Simulation summary

Formula & Symmetry & Theory & Remark & Formation energy from the elements [eV atom⁻¹] & measured \\
\hline
Mn-Ni-Al compound MnNi2Al4 & R-3m, #166 & r2SCAN & doubtful & -0.5 & - \\
Hg2Ge2SeS & Fmm2, #42 & PET-OMat-S (machine-learned potential) & doubtful: it relaxed to a cell whose proportions differ from the given one's by over 8% & -0.1 & - \\
SiSe2 (silicon diselenide) & P6_3/mmc, #194 & BEEF-vdW & doubtful: it relaxed to a cell whose proportions differ from the given one's by over 8% & 0.1 & SiSe2 (phase not stated): formation enthalpy = -177.6 kJ/mol (single crystal, 298.15 K, fluorine combustion calorimetry) \\
InSiGe2C3N & Pm, #6 & HSE06 & - & 0.2 & - \\
BeZn3TeS3 & Amm2 & r2SCAN & - & -0.9 & - \\
MoPdB2 (molybdenum palladium boride) & Pnma, #62 & r2SCAN & - & -0.2 & - \\
RbMgAgTe2 (rubidium magnesium silver telluride) & I-4m2, #119 & PET-MAD-S 1.6 (machine-learned potential) & - & -0.9 & - \\
Ni-Al compound Ni8Al & I4/mmm, #139 & r2SCAN & - & -0.2 & - \\
Mg3Hg3Se4Te2 & P3m1 & WC & doubtful: it includes the strain energy of another functional's geometry & -0.6 & - \\
CuAlF5 (copper aluminum fluoride) & Immm, #71 & TM & doubtful: it includes the strain energy of another functional's geometry & -2.7 & - \\
Ca-Ni-Pb compound Ca8Ni3Pb & Pm, #6 & PBEsol & - & -0.1 & - \\
Cs2ThCl6 (cesium thorium chloride) & Fm-3m, #225 & PBEsol & - & -2.2 & Cs2ThCl6 (P-3m1): formation enthalpy = -508.7 kcal/mol, or -2.451 eV/atom (298 K, solution calorimetry) \\